Computed values

[rev-vdW-DF2] reaction CHCCH* → CHC* + CH* on Ni/Si-terminated NiSi(111) precovered with 13.0 O per nm², 1.16 nm² cell (remark: the layer has a lower arrangement that the search missed; the barrier may be too high, as the path starts above the reactants' lowest state; the surface itself rearranges; counts from the reactant's rearranged layer; the top may be too high, as its layer is in a higher form than the reactant's; may include a further rebuilding of the surface): C···C distance in the TS, breaking bond = 1.93 angstrom, rigid-slab imaginary frequency at the first-order saddle point, given as a positive number = 235 cm^-1, net Bader charge of the adsorbate at the transition state = -3.58 e, ZPE correction to the forward barrier = -0.10 eV
[rev-vdW-DF2] the reaction CH2CCCCH* → CH2CCC* + CH* on Co/Si-terminated CoSi2(110) (remark: the surface itself rearranges): C···C distance in the TS, breaking bond = 2.39 angstrom, rigid-slab imaginary frequency at the first-order saddle point, given as a positive number = 193 cm^-1, net Bader charge of the adsorbate at the transition state = -3.25 e, ZPE correction to the forward barrier = -0.09 eV